First-principles data

| formula | case | method | remark | vertical level above valence band of amorphous Si3N4 (charge 0 to -1) [eV] | relaxation energy after the vertical transition (charge 0 to -1) [eV] | vertical level above valence band of amorphous Si3N4 (charge -1 to 0) [eV] | relaxation energy after the vertical transition (charge -1 to 0) [eV] | mass-weighted displacement ΔQ between the charge states (0/-1) [amu^½ Å] |
|---|---|---|---|---|---|---|---|---|
| Si dangling bond (backed by three N) near the interface of SiO2 on Si3N4 (model 2) | 2.4 Å into the a-Si3N4 from interface 2 | HSE06 | one site in one model; this method missed its lab check | 3.84 | 1.29 | 1.21 | 1.34 | 1.9 |